- W(110) surface with a 1/2 ML (2×1) oxygen overlayer in threefold sites, surface W atom (bonded to O and 10 W, and to N of the adsorbate; 1.1 Å below the adsorbate-free surface's top heavy atom; one of 2 alike) beside the adsorbed product of the step N2H4 → NHNH2* + H* (N2H4 dissociates at a bond to H), adsorption density 0.88 nm⁻²: RPBE ΔSCF on r2SCAN+rVV10 geometries (remark: its lab check passed, but had no case like this; the product may have lower forms) W 4f7/2 core-level binding energy relative to E_F (calibrated against one experimental peak) 31.52 eV, W 4f7/2 chemical shift referenced to the substrate's own W 4f7/2 line 0.13 eV